r2SCAN with a full core hole run on a-InGaZnO₄ (cooling rate 270 K/ps), O atom (neighbours Ga at 1.86 Å (which has 4 O), In at 2.10 Å (5 O), In at 2.15 Å (5 O)), defect-free, quenched sample 1, 1 eV broadening, energy scale calibrated to ZnO's measured peak (remark: such values missed their lab check; a learned potential made the glass) finished: photon energy at which the O K-edge absorption cross section first reaches 0.25 Mb = 531.71 eV, O K-edge XAS centroid (528–548 eV) = 538.27 eV, energy position of peak 1 of 4 in the O K-edge X-ray absorption near-edge structure = 533.2 eV, energy position of oxygen K-edge XANES peak 2 of 4 = 536.8 eV, O K-edge XAS peak energy E_peak (3rd of 4) = 541.1 eV, O K-edge XANES peak energy (peak 4 of 4) = 546.7 eV